First-principles data

r²SCAN+rVV10 gives ZnInBi (space group F-43m, #216) a Bi 6s-band center vs. E_F (occupied states) of -11.03 eV, a 6p orbital population per Bi atom (occupied states) of 3.5 and a Bi 6p-band center vs. E_F (occupied states) of -3.18 eV.
r²SCAN predicts that Ni3SnSe4 (space group C2, #5) has a Se 4p-band center vs. E_F (occupied states) of -4.29 eV.
r²SCAN predicts that YMnCoP2 (space group I-4m2, #119) has a P 3p-band center vs. E_F (occupied states) of -5.15 eV.
r²SCAN+rVV10 gives Ag3SnTe4 (space group Pmn2_1, #31) a Te 5s-band center vs. E_F (occupied states) of -11.14 eV, a 5p orbital population per Te atom (occupied states) of 4.5 and a Te 5p-band center vs. E_F (occupied states) of -2.47 eV.
r²SCAN gives Ce2Mo2C3 (space group C2/m, #12) a C 2p-band center vs. E_F (occupied states) of -3.33 eV.
r²SCAN+rVV10 predicts that Y8GeP3Te4 (space group R-3m, #166) has a P 3p-band center vs. E_F (occupied states) of -3.31 eV, a 5s orbital population per Te atom (occupied states) of 1.6, a Te 5s-band center vs. E_F (occupied states) of -12.33 eV, a 5p orbital population per Te atom (occupied states) of 4.6 and a Te 5p-band center vs. E_F (occupied states) of -3.95 eV.
r²SCAN+rVV10 predicts that Ba2BiCuS5 (space group Cmc2_1, #36) has a Cu 3d-band center vs. E_F (occupied states) of -3.07 eV, a 3p orbital population per S atom (occupied states) of 5.0 and a S 3p-band center vs. E_F (occupied states) of -1.95 eV.
r²SCAN+rVV10 predicts that Ba2SbTeSe5 (space group Cmc21) has a Te 5s-band center vs. E_F (occupied states) of -11.63 eV, a 5p orbital population per Te atom (occupied states) of 3.7, a Te 5p-band center vs. E_F (occupied states) of -3.69 eV, a 4p orbital population per Se atom (occupied states) of 4.8 and a Se 4p-band center vs. E_F (occupied states) of -2.66 eV.
r²SCAN+rVV10 predicts that Rb2Mn2USe6 (space group C2/m) has a U 5f-band center vs. E_F (occupied states) of -1.17 eV, a 4p orbital population per Se atom (occupied states) of 4.7 and a Se 4p-band center vs. E_F (occupied states) of -2.60 eV.
r²SCAN gives LaNiP (space group P63/mmc) a P 3p-band center vs. E_F (occupied states) of -3.49 eV.
r²SCAN predicts that Y2Co2GeSiC (space group Cm, #8) has a Ge 4p-band center vs. E_F (occupied states) of -3.29 eV, a 3p orbital population per Si atom (occupied states) of 3.0, a Si 3p-band center vs. E_F (occupied states) of -3.35 eV, a 2p orbital population per C atom (occupied states) of 3.2 and a C 2p-band center vs. E_F (occupied states) of -4.21 eV.
r²SCAN+rVV10 predicts that Rb2TlTeSe (space group P21/m) has a Te 5s-band center vs. E_F (occupied states) of -10.89 eV, a 5p orbital population per Te atom (occupied states) of 4.6, a Te 5p-band center vs. E_F (occupied states) of -2.13 eV, a 4p orbital population per Se atom (occupied states) of 5.0 and a Se 4p-band center vs. E_F (occupied states) of -1.67 eV.
r²SCAN+rVV10 predicts that Tl3MnSb2Se6 (space group C2/m) has a Sb 5s-band center vs. E_F (occupied states) of -8.40 eV, a 5p orbital population per Sb atom (occupied states) of 2.4, a 4p orbital population per Se atom (occupied states) of 4.6 and a Se 4p-band center vs. E_F (occupied states) of -2.76 eV.
r²SCAN+rVV10 predicts that Fr2TlAgI6 (space group Fm-3m, #225) has an I 5p-band center vs. E_F (occupied states) of -1.56 eV.
r²SCAN+rVV10 predicts that La6GeAs2S3 (space group C2/m, #12) has a Ge 4p-band center vs. E_F (occupied states) of -1.25 eV, a 4s orbital population per As atom (occupied states) of 1.5, an As 4s-band center vs. E_F (occupied states) of -10.41 eV, a 4p orbital population per As atom (occupied states) of 3.7, an As 4p-band center vs. E_F (occupied states) of -2.44 eV and a 3p orbital population per S atom (occupied states) of 4.6.
r²SCAN gives HfSnSb (space group P4/nmm) a Sb 5s-band center vs. E_F (occupied states) of -9.19 eV, a 5p orbital population per Sb atom (occupied states) of 3.5 and a Sb 5p-band center vs. E_F (occupied states) of -2.60 eV.